{"compound": "zinc-blende SnC", "space_group": "F-43m", "method": "GGA-PBE", "density [g/cm3]": 6.584, "average nearest-neighbour interatomic distance [angstrom]": 2.204, "cell parameter a [angstrom]": 5.090, "mean bond length between the Sn site and its 4 nearest neighbours [angstrom]": 2.204}
{"compound": "HfV2C3", "space_group": "C2/m", "method": "GGA-PBE", "density [g/cm3]": 8.541, "average nearest-neighbour interatomic distance [angstrom]": 2.128, "cell parameter a [angstrom]": 5.325, "b-axis lattice constant [angstrom]": 9.221, "cell parameter along the c axis [angstrom]": 5.316, "conventional unit-cell parameter β [degrees]": 109.5}